First-principles data

HSE06 run on monoclinic LaGaTiO5 (C2/c, no. 15), (110) face, terminated by O over LaGaO, from the bulk band edges finished: ionisation energy = 7.66 eV
r2SCAN run on elpasolite Rb2NaYF6, (111) face, terminated by half a layer of Na over RbF3, from the bulk band edges finished: ionisation energy = 6.99 eV
r2SCAN run on tetragonal sodium alanate (NaAlH4) (I41/a, no. 88), (001) face, terminated by 2 H over NaAl, from the bulk band edges finished: ionisation energy = 6.76 eV
r2SCAN+U run on monoclinic MnFeSi2O6 (C2/c, no. 15), (001) face, terminated by O over O and O, from the bulk band edges finished: ionisation energy = 5.67 eV
r2SCAN+rVV10 run on triclinic CsBi2Br7 (P-1, no. 2), (001) face, terminated by Br over Br and Bi, from the bulk band edges finished: ionisation energy = 7.28 eV
r2SCAN+U+rVV10 run on CdI2-type vanadium diiodide, (10-13) face, terminated by I over I, V and I, from the bulk band edges finished: ionisation energy = 6.25 eV
r2SCAN+rVV10 run on tetragonal MgZnSn2As4 (I-4, no. 82), (101) face, terminated by half a layer of As over Zn, As and Sn, from the bulk band edges finished: ionisation energy = 4.91 eV
HSE06 run on tetragonal LaYV2O8 (I-4m2, no. 119), (110) face, terminated by 2 O over YV, from the bulk band edges finished: ionisation energy = 8.98 eV
HSE06 run on monoclinic potassium hypophosphite (KH2PO2) (C2/c, no. 15), (110) face, terminated by H over HPO, from the bulk band edges finished: ionisation energy = 7.11 eV
HSE06 run on shimazakiite-4O (calcium pyroborate), (102) face, terminated by O (out of CaBO2) over Ca (out of CaO), BO, O (out of CaO), CaBO (out of CaBO2) and CaO2, from the bulk band edges finished: ionisation energy = 6.51 eV
HSE06 run on triclinic Te3SeO8 (P-1, no. 2), (100) face, terminated by O over O and Te, from the bulk band edges finished: ionisation energy = 7.07 eV
HSE06 run on tetragonal BaHo2PdO5 (P4/mbm, no. 127), (101) face, terminated by Ho over O, from the bulk band edges (remark: 4f levels left out) finished: ionisation energy = 4.87 eV